Calculations on Y-doped layered hexagonal GaN (16.7% of cation sites, layers held flat) (epitaxially strained to the (0001) plane of the wurtzite phase at -3% biaxial strain, single Ga40Y8N48 SQS) with r2SCAN+rVV10 yield a cell volume divided by the number of cation sites of 25.38 Å³, an axial ratio c/a of 1.813 and an average in-plane stress (positive = tensile, negative = compressive) of -14.1 GPa.
With r2SCAN+rVV10, we obtain for polar orthorhombic (Pca21) Hf0.5Zr0.5O2 with Ga on 6.25% of the cation sites and compensating vacancies on 1.56% of the O sites ((111) film at +2% biaxial strain, one quasi-random Hf15Zr15Ga2O63 cell, uniform polarization reversal with oxygen crossing the cation planes, through Pbcm) an average volume per cation in the transition-state structure of 33.53 Å³ and a calculated band-gap energy (at the transition state) of 3.8 eV.
With r2SCAN+rVV10, we obtain for ZrO2 in the tetragonal P42/nmc structure with Al replacing 6.25% of the cations, charge-balanced by vacancies on 1.56% of the O sites (-3% biaxial strain relative to the polar phase's (111) plane, lowest-energy orientation for this phase, one Zr30Al2O63 SQS cell) (remark: the tetragonal cell is distorted, and is tetragonal only on average) a cell volume divided by the number of cation sites of 33.25 Å³ and an average in-plane stress (positive = tensile, negative = compressive) of -2.7 GPa.
With r2SCAN+rVV10, we obtain for centrosymmetric orthorhombic (Pbcn) Hf0.5Zr0.5O2 with Y dopants on 6.25% and Ta dopants on 6.25% of the metal sites (stress-free, Hf14Zr14Y2Ta2O64 SQS supercell, one configuration) a cell volume divided by the number of cation sites of 36.80 Å³.
Calculations on (Mg, Ti) co-doped layered hexagonal GaN with 12.5% Mg and 12.5% Ti on the cation sites, layers held flat (stress-free, Ga36Mg6Ti6N48 SQS supercell, one configuration) with r2SCAN+rVV10 yield a cell volume divided by the number of cation sites of 22.27 Å³ and an axial ratio c/a of 1.358.
With r2SCAN+rVV10, we obtain for antipolar o-HfO2 (Pbca) (coherent with the (001) plane of the polar phase at -2% biaxial strain, in its own most stable orientation) a cell volume divided by the number of cation sites of 32.93 Å³ and an average in-plane stress (positive = tensile, negative = compressive) of 0.6 GPa.
With r2SCAN+rVV10, we obtain for polar orthorhombic (Pca21) Hf0.5Zr0.5O2 with Ta on 3.12% of the cation sites and N on 1.56% of the anion sites (stress-free, one quasi-random Zr16Hf15TaO63N cell, uniform polarization reversal with the polar and spacer layers swapping roles) (remark: another path to the same state is lower) an average volume per cation in the transition-state structure of 35.67 Å³ and a calculated band-gap energy (at the transition state) of 4.3 eV.
With r2SCAN+rVV10, we obtain for tetragonal (P42/nmc) HfO2 with Y on 6.25% of the cation sites and compensating vacancies on 1.56% of the O sites (clamped to the polar phase's (001) plane at +2% biaxial strain, in its own lowest orientation, one quasi-random Hf30Y2O63 cell) (remark: the tetragonal cell is distorted, and is tetragonal only on average) a cell volume divided by the number of cation sites of 34.73 Å³ and an average in-plane stress (positive = tensile, negative = compressive) of 3.6 GPa.
Calculations on polar orthorhombic (Pca21) Hf0.5Zr0.5O2 with Y on 6.25% of the cation sites and compensating vacancies on 1.56% of the O sites ((111) film at +2% biaxial strain, one quasi-random Hf15Zr15Y2O63 cell, uniform polarization reversal with the polar and spacer layers swapping roles) with r2SCAN+rVV10 yield an average volume per cation in the transition-state structure of 34.36 Å³ and a calculated band-gap energy (at the transition state) of 4.0 eV.
With r2SCAN+rVV10, we obtain for polar orthorhombic (Pca21) ZrO2 with Ge on 6.25% of the cation sites (clamped to the polar phase's (111) plane at +2% biaxial strain, in its own lowest orientation, one quasi-random Zr30Ge2O64 cell) (remark: the best-oriented polar phase is strongly distorted) a cell volume divided by the number of cation sites of 34.47 Å³ and an average in-plane stress (positive = tensile, negative = compressive) of 4.3 GPa.
With r2SCAN+rVV10, we obtain for wurtzite AlN with Ca on 25% of the cation sites and Ta on 12.5% of the cation sites (stress-free, one quasi-random Al30Ca12Ta6N48 cell) a cell volume divided by the number of cation sites of 24.62 Å³, an axial ratio c/a of 1.560 and an average internal parameter u of 0.3917.
With r2SCAN+rVV10, we obtain for Sc-doped wurtzite GaN with Sc on 41.7% of cation sites ((0001) film, -1% biaxial strain, one Ga28Sc20N48 SQS, lowest-barrier unconstrained switching path found, 48 f.u.) an average volume per cation in the transition-state structure of 24.99 Å³, a transition-state c/a ratio of 1.606 and a calculated band-gap energy (at the transition state) of 2.7 eV.
Calculations on Nd-doped layered hexagonal GaN (16.7% of cation sites, layers held flat) (stress-free, Ga40Nd8N48 SQS supercell, one configuration) with r2SCAN+rVV10 yield a cell volume divided by the number of cation sites of 25.09 Å³ and an axial ratio c/a of 1.437.
Calculations on polar orthorhombic (Pca21) ZrO2 with Ce on 25% of the cation sites (stress-free, single Zr24Ce8O64 special quasirandom structure, lowest-barrier path found without constraints for polarization reversal in 32 formula units) with r2SCAN+rVV10 (remark: the polar phase is strongly distorted) yield an average volume per cation in the transition-state structure of 35.69 Å³ and a calculated band-gap energy (at the transition state) of 2.3 eV.
Calculations on monoclinic (P21/c) Hf0.5Zr0.5O2 with Ti on 6.25% of the cation sites (clamped to the polar phase's (111) plane at -1% biaxial strain, in its own lowest orientation, one quasi-random Hf15Zr15Ti2O64 cell) with r2SCAN+rVV10 (remark: the monoclinic phase is strongly distorted) yield a cell volume divided by the number of cation sites of 34.60 Å³ and an average in-plane stress (positive = tensile, negative = compressive) of -0.3 GPa.
With r2SCAN+rVV10, we obtain for Pca2₁ ZrO2 with 6.25% Sc on cation sites, compensated by vacancies on 1.56% of O sites (0% biaxial strain relative to the polar phase's (001) plane, lowest-energy orientation for this phase, one Zr30Sc2O63 SQS cell) a cell volume divided by the number of cation sites of 33.89 Å³ and an average in-plane stress (positive = tensile, negative = compressive) of 0.0 GPa.
With r2SCAN+rVV10, we obtain for Mg-doped wurtzite ZnO with Mg on 66.7% of cation sites ((0001) film, -1% biaxial strain, one Mg32Zn16O48 SQS, lowest-barrier unconstrained switching path found, 48 f.u.) an average volume per cation in the transition-state structure of 23.60 Å³, a transition-state c/a ratio of 1.625 and a calculated band-gap energy (at the transition state) of 2.9 eV.
Calculations on polar orthorhombic (Pca21) Hf0.5Zr0.5O2 with Ge on 6.25% of the cation sites ((001) film at +2% biaxial strain, one quasi-random Hf15Zr15Ge2O64 cell, uniform polarization reversal through the tetragonal structure) with r2SCAN+rVV10 (remark: the tetragonal structure is distorted) yield an average volume per cation in the transition-state structure of 34.51 Å³ and a calculated band-gap energy (at the transition state) of 4.4 eV.
With r2SCAN+rVV10, we obtain for La-doped wurtzite GaN with La on 33.3% of cation sites (film orientation (0001), +1% biaxial strain, Ga32La16N48 simulation cell, one quasi-random structure) a cell volume divided by the number of cation sites of 28.43 Å³, an axial ratio c/a of 1.577, an average internal parameter u of 0.3850 and an average in-plane stress (positive = tensile, negative = compressive) of 1.8 GPa.
With r2SCAN+rVV10, we obtain for Be-substituted m-phase Hf0.5Zr0.5O2 (P21/c) with a Be cation fraction of 3.12% and a compensating O-vacancy fraction of 1.56% (0% biaxial strain relative to the polar phase's (111) plane, lowest-energy orientation for this phase, one Zr16Hf15BeO63 SQS cell) (remark: the monoclinic phase is strongly distorted) a cell volume divided by the number of cation sites of 35.12 Å³ and an average in-plane stress (positive = tensile, negative = compressive) of 3.6 GPa.
Calculations on Ce-doped Pca21 ZrO2, 12.5% of cation sites, with (010)-layered dopants occupying adjacent cation planes in sequence (stress-free Zr28Ce4O64 supercell, lowest-barrier unconstrained polarization reversal pathway found in 32 f.u.) with r2SCAN+rVV10 yield an average volume per cation in the transition-state structure of 34.77 Å³ and a calculated band-gap energy (at the transition state) of 2.5 eV.
With r2SCAN+rVV10, we obtain for the non-polar Pbcn phase of HfO2 with 6.25% of the cations replaced by Fe and 1.56% of the O sites vacant for charge compensation (stress-free, Hf30Fe2O63 SQS supercell, one configuration) a cell volume divided by the number of cation sites of 36.14 Å³ and a N↑ − N↓ spin moment per cell, starting from parallel spins of 10 Bohr magnetons.
Calculations on P42/nmc tetragonal ZrO2 containing 6.25% titanium on the metal sites (-3% biaxial strain relative to the polar phase's (001) plane, lowest-energy orientation for this phase, one Zr30Ti2O64 SQS cell) with r2SCAN+rVV10 yield a cell volume divided by the number of cation sites of 32.87 Å³ and an average in-plane stress (positive = tensile, negative = compressive) of -8.7 GPa.
With r2SCAN+rVV10, we obtain for polar orthorhombic (Pca21) ZrO2 with Sr on 3.12% of the cation sites and compensating vacancies on 1.56% of the O sites ((111) film at +3% biaxial strain, one quasi-random Zr31SrO63 cell) a cell volume divided by the number of cation sites of 35.22 Å³, an average anion off-centring along the polar direction, relative to the fluorite sites of 0.227 Å and an average in-plane stress (positive = tensile, negative = compressive) of 7.5 GPa.
With r2SCAN+rVV10, we obtain for layered hexagonal (held flat) Ga0.75Sc0.25N with Al on 8.33% of the cation sites (stress-free, one quasi-random Ga32Sc12Al4N48 cell) a cell volume divided by the number of cation sites of 22.85 Å³ and an axial ratio c/a of 1.329.